Simulation summary

When an O atom (bonded to 2 Hf at 2.08 to 2.22 Å and 1 Zr at 2.11 Å; 4.0 Å from the defect's centre; 4.6 Å into the orthorhombic Hf0.5Zr0.5O2 from the interface) at interstitial H (charge -1; 4.2 Å into the orthorhombic Hf0.5Zr0.5O2 from the interface) in a stack of o-Hf0.5Zr0.5O2(100)/a-SiO2 heterostructure is calculated with r2SCAN ΔSCF on HSE06 geometries (remark: atoms' shifts narrowly missed their lab check; one small model of the interface; the alloy is an ordered stand-in), the O 1s core-level shift (CLS) referenced to the same atom in the defect-free cell is -0.20 eV.
We ran HSE06 ΔSCF on r2SCAN+rVV10 geometries on an O atom (in C10H14IrO4; bonded to C; accepting 2 H bonds from O) of the adsorbed product of the step O-H* + Ir(acac)3 → O-Ir(acac)2* + Hacac on hydroxylated α-Al2O3(0001) surface with 15.3 bridging OH groups per nm² (coverage 0.73 per nm²) (remark: not checked against measurements; the product may have lower forms) and found that its core-level O 1s binding-energy shift (relative to O bonded to C and Ir in gaseous Ir(acac)3) is -2.51 eV.
We ran r2SCAN ΔSCF on an O atom (neighbours Ga at 1.83 Å (which has 4 O), Ga at 1.86 Å (4 O), In at 2.15 Å (6 O)) in amorphous In-Ga oxide (In:Ga = 1:5) (defect-free, quenched sample 6) (remark: not checked against measurements; a learned potential made the glass) and found that its ΔBE(O 1s) relative to the O mean in the defect-free film is 0.21 eV.
We ran PBEsol ΔSCF on r2SCAN+rVV10 geometries on a surface O atom (bonded to 4 La; 0.8 Å below the adsorbate-free surface's top heavy atom) beside reacted HCOOH (split into CHO2 (on La) and H (on O)) on hexagonal La2O3 with a bare (0001) surface (coverage 0.83 per nm²) (remark: its lab check passed, but had no case like this; the substrate's O line converged slowly; other products may be lower; a little less sure, as it converged slowly) and found that its ΔEB(O 1s) relative to the substrate line is -0.11 eV.
When an O atom (bonded to 2 Hf at 2.02 to 2.05 Å and 1 Y at 2.27 Å; bonded to the added Y; 4.8 Å into the monoclinic HfO2(001) from the electrode's outer plane) at Y on Hf's site (2.9 Å into the monoclinic HfO2(001) from the electrode's outer plane) in a stack of monoclinic HfO2(001) between Ti3AlC(001) electrodes is calculated with PBEsol ΔSCF on r2SCAN geometries (remark: atoms' shifts narrowly missed their lab check; one small model of the interface; the stack's own moments are left out; the shift's zero is unsure by a few tenths of an eV), the O 1s binding energy shift referenced to the average in defect-free monoclinic HfO2(001) at 3–5.5 Å from the metal is -0.53 eV, the initial-state O 1s binding-energy shift with respect to the mean peak position 3–5.5 Å from the metal in monoclinic HfO2(001) without the defect is -0.58 eV and the O 1s core-level shift due to final-state effects, taking as reference the mean line 3 to 5.5 Å from the metal in the defect-free monoclinic HfO2(001) film is 0.05 eV.
When an O atom (bonded to 3 Zr at 1.99 to 2.64 Å; 1.6 Å from the defect's centre; 3.4 Å into the amorphous ZrO2 from the interface) at an O vacancy (charge +2; 4.2 Å into the amorphous ZrO2 from the interface) in a stack of amorphous ZrO2 on amorphous Al2O3 is calculated with r2SCAN ΔSCF on HSE06 geometries (remark: atoms' shifts narrowly missed their lab check; one small model of the interface; includes a wider rearrangement of the stack; atoms move off their sites), the O 1s core-level shift (CLS) referenced to the same atom in the defect-free cell is 0.15 eV.
We ran LAK ΔSCF on r2SCAN geometries on an O atom (neighbours Ga at 1.86 Å (which has 4 O), Ga at 1.88 Å (4 O), In at 2.10 Å (6 O); 2.23 Å from the defect) at an O vacancy (charge 0; the missing O was bonded to 3 In and 1 Ga; nearest metals In at 1.7 Å, Ga at 2.1 Å, In at 2.3 Å, In at 2.4 Å and Ga at 3.0 Å) in amorphous In-Ga oxide (In:Ga = 1:2) (remark: not checked against measurements; a learned potential made the glass) and found that its ΔBE(O 1s) relative to the O mean in the defect-free film is 0.62 eV.
We ran HSE06 ΔSCF on r2SCAN geometries on an O atom (neighbours Zn at 1.97 Å (which has 4 O), In at 2.05 Å (4 O), In at 2.17 Å (6 O), Zn at 2.44 Å (5 O); 2.22 Å from the defect) at an O vacancy (charge +2; the missing O was bonded to 2 In, 1 Ga and 1 Zn; nearest metals Zn at 2.0 Å, Ga at 2.5 Å, In at 2.6 Å, In at 2.7 Å and Ga at 2.8 Å) in non-crystalline In–Ga–Zn oxide with [In]:[Ga]:[Zn] = 2:1:2 (remark: not checked against measurements; a learned potential made the glass; without the cell's charged background, about 0.2 eV higher per unit of positive charge) and found that its ΔBE(O 1s) relative to the O mean in the defect-free film is -0.02 eV.
When an O atom (of a hydroxyl; neighbours Zn at 2.01 Å (which has 5 O), Ga at 2.06 Å (6 O); H at 0.967 Å; 0.97 Å from the defect) at interstitial H (charge -1; as a hydroxyl; nearest metals Zn at 2.5 Å, Ga at 2.5 Å, Zn at 2.5 Å, Ga at 2.7 Å and Zn at 3.0 Å) in non-crystalline In–Ga–Zn oxide with [In]:[Ga]:[Zn] = 1:3:6 is calculated with HSE06 ΔSCF on r2SCAN geometries (remark: a learned potential made the glass; metals trap two of the electrons, and in HSE06 such forms are almost never as stable as charge +1; includes a lasting rearrangement of the glass; without the cell's charged background, about 0.2 eV higher per unit of positive charge), the ΔBE(O 1s) relative to the O mean in the defect-free film is 0.60 eV.
When an O atom (bonded to 3 Al at 1.74 to 1.91 Å and 1 Zn at 2.05 Å; 2.4 Å from the defect's centre; 2.1 Å into the amorphous Al2O3 from the interface) at an O vacancy (charge 0; 0.1 Å into the amorphous Al2O3 from the interface) in a stack of bilayer of a-Al2O3 on top of a-InGaZn4O7 is calculated with PBEsol ΔSCF on HSE06 geometries (remark: atoms' shifts narrowly missed their lab check; one small model of the interface; includes a wider rearrangement of the stack), the O 1s core-level shift (CLS) referenced to the same atom in the defect-free cell is -0.42 eV, the O 1s binding-energy shift excluding final-state screening, vs. the same atom with no defect is -0.28 eV and the O 1s chemical shift due to final-state effects, relative to the same atom in the defect-free system is -0.14 eV.
When an O atom (neighbours Ga at 1.89 Å (which has 4 O), Zn at 1.96 Å (4 O), Zn at 2.07 Å (4 O), In at 2.38 Å (3 O); 3.18 Å from the defect) at an O vacancy (charge 0; the missing O was bonded to 2 In and 2 Zn; nearest metals In at 1.6 Å, Zn at 1.8 Å, In at 2.3 Å, Zn at 2.5 Å and Zn at 3.4 Å) in non-crystalline In–Ga–Zn oxide with [In]:[Ga]:[Zn] = 2:1:3 is calculated with r2SCAN ΔSCF (remark: not checked against measurements; a learned potential made the glass), the ΔBE(O 1s) relative to the O mean in the defect-free film is 0.00 eV.
We ran PBEsol ΔSCF on HSE06 geometries on an O atom (bonded to 1 H at 0.97 Å and 2 Hf at 2.00 to 2.30 Å; bonded to the added H; 0.2 Å into the monoclinic HfO2 from the interface) at interstitial H (charge +1; 0.5 Å into the amorphous SiO2 from the interface) in a stack of m-HfO2(001) on a-SiO2 (remark: atoms' shifts narrowly missed their lab check; one small model of the interface) and found that its O 1s core-level shift (CLS) referenced to the same atom in the defect-free cell is 2.68 eV, its O 1s binding-energy shift excluding final-state screening, vs. the same atom with no defect is 1.85 eV and its O 1s chemical shift due to final-state effects, relative to the same atom in the defect-free system is 0.83 eV.
When an O atom (neighbours Ga at 1.90 Å (which has 3 O), In at 2.19 Å (6 O), In at 2.30 Å (6 O), In at 2.34 Å (5 O); 2.59 Å from the defect) at an O vacancy holding one H (charge +1; as H on metal; the missing O was bonded to 2 In and 1 Ga; nearest metals Ga at 1.9 Å, In at 2.1 Å, In at 2.2 Å, In at 3.4 Å and In at 3.6 Å) in amorphous InGaO_x (In/Ga = 2/1) is calculated with LAK ΔSCF on r2SCAN geometries (remark: not checked against measurements; a learned potential made the glass; without the cell's charged background, about 0.2 eV higher per unit of positive charge), the ΔBE(O 1s) relative to the O mean in the defect-free film is 0.61 eV.
We ran LAK ΔSCF on r2SCAN geometries on an O atom (neighbours In at 2.07 Å (which has 6 O), In at 2.14 Å (6 O), In at 2.15 Å (5 O), In at 2.61 Å (7 O); 2.58 Å from the defect) at interstitial H (charge -1; as H on metal; nearest metals In at 1.9 Å, In at 1.9 Å, In at 2.4 Å, In at 3.1 Å and In at 3.2 Å) in amorphous InGaO_x (In/Ga = 3/1) (remark: not checked against measurements; a learned potential made the glass; usually not the lowest form at this charge; without the cell's charged background, about 0.2 eV higher per unit of positive charge) and found that its ΔBE(O 1s) relative to the O mean in the defect-free film is -0.70 eV.
We ran r2SCAN ΔSCF on r2SCAN+rVV10 geometries on an O atom (bonded to C, and to Ti of the surface) of intact adsorbed COS on TiSi2(001) (Strukturbericht C54, clean surface) (coverage 0.64 per nm²) (remark: not checked against measurements; the thin slab distorts; the surface is metastable, as it has a lower form; partly dissociated, with a bond stretched by over 18%) and found that its ΔBE(O 1s) vs. O bonded to C in COS(g) (adsorbate-free surface work function Φ added) is -5.82 eV, its O 1s BE shift, initial-state part (adsorbate-free surface WF added, reference: O bonded to C in gas-phase COS) is -2.05 eV and its electronic relaxation part of the work-function-corrected oxygen 1s XPS shift vs. O attached to C in COS vapour (Φ of the adsorbate-free surface added) is -3.77 eV.
When an O atom (bonded to 4 Al at 1.78 to 2.13 Å; 3.4 Å from the defect's centre; 5.1 Å into the amorphous Al2O3 from the interface at the C face (000-1) of 4H-SiC) at an O vacancy (charge +2; 5.3 Å into the amorphous Al2O3 from the interface at the C face (000-1) of 4H-SiC) in a stack of Al2O3 on 4H-SiC(0001) is calculated with PBEsol ΔSCF on HSE06 geometries (remark: atoms' shifts narrowly missed their lab check; one small model of the interface; includes a wider rearrangement of the stack), the O 1s binding energy shift relative to the average inside the defect-free amorphous Al2O3 is 0.62 eV, the initial-state term of the O 1s XPS chemical shift, measured from the mean peak position within the amorphous Al2O3 layer of the model without the defect is 0.79 eV and the O 1s binding energy shift arising from final-state effects, relative to the average line inside the amorphous Al2O3 in the absence of the defect is -0.17 eV.
We ran r2SCAN ΔSCF on a hydroxyl's O at interstitial H (charge -1; with two electrons trapped on metals) in non-crystalline In–Ga–Zn oxide with [In]:[Ga]:[Zn] = 1:1:4 (remark: a learned potential made the glass; without the cell's charged background, about 0.2 eV higher per unit of positive charge; most sites may ionize in a larger cell; some sites aren't minima in HSE06; some sites include a lasting rearrangement of the glass; most sites are probably less stable than at charge +1) and found that its average O 1s chemical shift from the mean oxygen binding energy in the defect-free film (26 sites) is 1.06 eV, its lowest of 26 site-resolved oxygen 1s binding-energy shifts, with the oxygen mean in the defect-free film taken as zero is 0.25 eV, its O 1s core-level binding energy shift relative to the O average in the defect-free film (maximum over 26 sites) is 2.29 eV, its relative O 1s binding energy (O mean in the defect-free film set to zero), mean across the 5 sites with 1 Ga + 2 Zn coordination is 1.35 eV, its relative O 1s binding energy (O mean in the defect-free film set to zero), mean across the 3 sites with 1 In + 1 Zn coordination is 0.66 eV and its relative O 1s binding energy (O mean in the defect-free film set to zero), mean across the 4 sites with 1 In + 2 Zn coordination is 0.71 eV.
When an O atom (bonded to 1 H at 0.97 Å, 1 Zn at 2.01 Å and 1 In at 2.10 Å; bonded to the added H; 6.7 Å into the amorphous InGaZnO4 from the interface) at interstitial H (charge +1; 6.8 Å into the amorphous InGaZnO4 from the interface) in a stack of amorphous HfO2 on amorphous InGaZnO4 is calculated with PBEsol ΔSCF on HSE06 geometries (remark: atoms' shifts narrowly missed their lab check; one small model of the interface), the O 1s core-level shift (CLS) referenced to the same atom in the defect-free cell is 1.65 eV, the O 1s binding-energy shift excluding final-state screening, vs. the same atom with no defect is 0.95 eV and the O 1s chemical shift due to final-state effects, relative to the same atom in the defect-free system is 0.70 eV.
When an added O atom (bonded to 2 Si at 1.62 Å with an angle of 150°; 2.4 Å into the amorphous Si3N4 from the interface) at interstitial O (charge 0; 2.4 Å into the amorphous Si3N4 from the interface) in a stack of SiO2 on Si3N4 is calculated with HSE06 ΔSCF (remark: atoms' shifts narrowly missed their lab check; one small model of the interface; atoms move off their sites; includes this model's interface dipole), the O 1s binding energy shift relative to the average inside the defect-free amorphous SiO2 is -0.73 eV.
When an O atom (in C5H15N2O3Sn; bonded to 2 O) of the adsorbed product of the step O-SnMe(NMe2)2* + O3 → O-Sn(NMe2)2(OOOMe)* (earlier: SnMe(NMe2)3 binds at O-H and loses NMe2 as HNMe2) on α-cristobalite SiO2(101) surface with 4.9 single silanol groups per nm² (coverage 0.61 per nm²) is calculated with r2SCAN ΔSCF on r2SCAN+rVV10 geometries (remark: not checked against measurements; the product may have lower forms; less sure, as electrons probably drifted into a level that the hole pulls down), the core-level O 1s binding-energy shift relative to O bonded to 2 O in gaseous O3 is -6.69 eV and the ΔEFS, final-state contribution to the O 1s BE shift relative to O bonded to 2 O in gaseous O3 is -2.30 eV.
When an O atom (bonded to 1 Si at 1.60 Å and 1 Ga at 1.84 Å with an angle of 129°; 2.9 Å from the defect's centre; 1.0 Å into the amorphous SiO2 from the interface) at an N vacancy (charge -1; 0.6 Å into the GaN from the interface) in a stack of SiO2 on GaN(1-100) is calculated with PBEsol ΔSCF on HSE06 geometries (remark: atoms' shifts narrowly missed their lab check; one small model of the interface), the O 1s core-level shift (CLS) referenced to the same atom in the defect-free cell is -0.68 eV, the O 1s binding-energy shift excluding final-state screening, vs. the same atom with no defect is -0.51 eV and the O 1s chemical shift due to final-state effects, relative to the same atom in the defect-free system is -0.17 eV.
When an added O atom (bonded to 1 H at 0.96 Å and 1 Si at 1.61 Å with an angle of 123°; 5.0 Å into the amorphous SiO2 from the interface) at a Si dangling bond (backed by three O) with added OH (charge 0; 5.4 Å into the amorphous SiO2 from the interface) in a stack of nitrided SiO2/Si(001) is calculated with HSE06 ΔSCF (remark: atoms' shifts narrowly missed their lab check; one small model of the interface), the O 1s binding energy shift relative to the average inside the defect-free amorphous SiO2 is -0.12 eV.
We ran r2SCAN ΔSCF on HSE06 geometries on an O atom (bonded to 2 Si at 1.63 Å with an angle of 122°; 4.3 Å from the defect's centre; 3.1 Å into the amorphous SiO2 from the interface at the Si face (0001) of 4H-SiC) at an O vacancy (charge 0; 5.4 Å into the amorphous SiO2 from the interface at the C face (000-1) of 4H-SiC) in a stack of nitrided SiO2 on the polar faces of 4H-SiC (remark: atoms' shifts narrowly missed their lab check; one small model of the interface) and found that its O 1s core-level shift (CLS) referenced to the same atom in the defect-free cell is -0.06 eV.
We ran HSE06 ΔSCF on r2SCAN geometries on an O atom (neighbours Ga at 1.80 Å (which has 4 O), Ga at 1.82 Å (5 O), Zn at 2.09 Å (5 O); 3.04 Å from the defect) at an O vacancy (charge +2; the missing O was bonded to 3 Ga; nearest metals Ga at 2.6 Å, Ga at 2.7 Å, Ga at 2.8 Å, Ga at 3.0 Å and Ga at 3.4 Å) in amorphous Ga-Zn oxide (Ga:Zn = 5:1) (remark: not checked against measurements; a learned potential made the glass; without the cell's charged background, about 0.2 eV higher per unit of positive charge) and found that its ΔBE(O 1s) relative to the O mean in the defect-free film is -0.54 eV.